Calculated properties

HSE predicts that Au2ScHgSi2 (space group P-6m2, #187) has a mean density of states in a window of roughly ±0.2 eV centred on EF of 0.260 states/eV per atom.
optB88-vdW+U predicts that infinite-layer FeCaO2 (space group P4/mmm, #123) (cell parameters taken from CaCuO2) has a mean density of states in a window of roughly ±0.2 eV centred on EF of 0.072 states/eV per atom, a spin polarization near the Fermi level of 19.37 % and a largest atomic spin magnetic moment of 3.696 μB.
MACE-MPA-0 (machine-learned potential) predicts that TaNbCN (space group P63mc) has a G_Hill of 136.8 GPa, a modulus of elasticity (Hill average) of 360.6 GPa, a second-order elastic constant C11 of 514.3 GPa, a second-order elastic constant C12 of 220.1 GPa, a second-order elastic constant C13 of 244.9 GPa and a second-order elastic constant C33 of 528.2 GPa.
GGA-PBEsol predicts that Ag2ScNaCl6 (space group R3, #146) (+1.5% equibiaxial strain in (0001)) has an elastic strain energy of 1.405 meV per atom and a mean in-plane stress (negative in compression) of 0.652 GPa.
r²SCAN gives ordered LaYP0.5Sb0.5Bi (space group P2/m, #10) a lowest zone-centre optic mode frequency (negative when imaginary) of 55.79 cm^-1.
r²SCAN gives B6SbP5 (space group P31m, #157) a direction-averaged hole mass mh (harmonic mean) of 0.352 m₀, a highest zone-center phonon frequency of the computed cell of 828.0 cm^-1 and a ΔE_mix vs. P63mc BP and P63mc BSb of 51.12 meV per atom.
HSE predicts that HgMn3S3Te (space group Pmm2, #25) (cell parameters taken from Mg3HgS3Te) has a total magnetic moment per atom of 1.9 Bohr magnetons per atom.
r²SCAN predicts that chalcopyrite CdSiSb2 has a Debye characteristic temperature from elastic data of 236.5 K.
PET-OMat-S (machine-learned potential) gives Sn3Ge2Si3 (space group P3m1) (remark: without LO-TO splitting) a top zone-centre optical mode of 354 cm^-1.
AM05 predicts that CuY2Mg (space group Cmmm, #65) has a mean density of states in a window of roughly ±0.4 eV centred on EF of 0.967 states/eV per atom.
GGA-PBEsol predicts that BaPb3Ga4O10 (space group P1) (remark: without LO-TO splitting) has a top zone-centre optical mode of 784 cm^-1.
GGA-PBEsol predicts that InCuPt2 (space group Cmmm, #65) has a lowest zone-centre optic mode frequency (negative when imaginary) of 41.11 cm^-1, an electron-phonon coupling parameter of 0.185 and an electronic mean free path ℓ at room temperature of 19.01 nm.
r²SCAN predicts that ordered La2GaSi2.5Ge0.5 (space group C2, #5) has an average distance d_avg from Si to the 3 nearest atoms of 2.420 Å and an average distance d_avg from Ge to the 3 nearest atoms of 2.496 Å.
BLYP+U gives Zn2BeTe3 (space group Imm2, #44) an atomic volume of 29 Å^3/atom.
optB88-vdW gives NbW2Si6 (space group Fmmm, #69) a computed band gap Eg of 0.0 eV.
HSE predicts that Cd2MgS2Se (space group I-4m2, #119) (cell parameters taken from MgZn2S2Se) has a computed direct band gap of 2.896 eV.
WC gives SnRhZrNa (space group F-43m, #216) an atomic volume of 18 Å^3/atom.
SevenNet-l3i5 (machine-learned potential) gives La2Sr2O2Te3 (space group C2/m, #12) a bulk modulus B0 of 37 GPa.
GGA-PBEsol predicts that GaAgZr4 (space group I422, #97) (uniaxial strain ε = -1.6% along [100]) (remark: without LO-TO splitting) has a top zone-centre optical mode of 263 cm^-1.
MACE-MPA-0 (machine-learned potential) gives TeSeO6 (space group Pnn2, #34) an atomic volume of 13 Å^3/atom.
HSE gives ordered Sc0.5In0.25Al0.25N (space group P4mm, #99) a computed direct band gap of 1.484 eV.
GGA-PBEsol gives Lu6In3PN2 (space group C2/m) a bulk modulus B0 of 88 GPa.
r²SCAN gives VGe3S8 (space group Immm) (remark: not the ground state; doubtful) a ρ of 3.760 g/cm3, a mean NN distance of 2.315 Å, a unit-cell edge length a of 7.017 Å, a lattice parameter b of 8.122 Å, a lattice constant c of 8.142 Å and an average distance d_avg from V to the 6 nearest atoms of 2.344 Å.
DD-PBE0 predicts that Zn2CdSTe2 (space group I-4m2, #119) has a computed band gap Eg of 1.6 eV.